Simulation summary

## amorphous HfO$_{2}$ with 6.7 OH/nm², reaction [C5H7O2]* + Hf(MeCp)2Me2 → Me* + [C5H7O2]Hf(MeCp)2Me* (Hf(MeCp)2Me2 = dimethylbis(methylcyclopentadienyl)hafnium) at a full inhibitor layer of acetylacetone (enol) (bound by Hacac + OH* → C5H7O2* + H2O; 3.3 per nm²), less one molecule per cell,, in-plane cell area 1.19 nm², pressure of the gas 10 Pa
transition-state theory on r2SCAN+rVV10 results
remark: not checked against measurements; an unconfirmed saddle; one patch of a glass that a learned potential made; the product can fall back, so it assumes a further step that takes 1 s; with estimated vibrations
log10 of the net rate per site in s⁻¹ at 150 °C, ignoring competing reactions: -21.5
log10 of the net rate per site in s⁻¹ at 250 °C, ignoring competing reactions: -20.4
log10 of the net rate per site in s⁻¹ at 350 °C, ignoring competing reactions: -19.7